Ag3RhCu6 in Pm
functional: LDA
remark: doubtful: it includes the strain energy of another functional's geometry
E_mix (ref. Rh2Cu3 and Ag2Cu3, both R-3m): 43.61 meV per atom